DFT results

At the PBE level, AuPt [P4/mmm] (remark: doubtful: it includes the strain energy of another functional's geometry) shows a mixing energy relative to Pt and Au in the Fm3̄m structure of 77.98 meV atom⁻¹.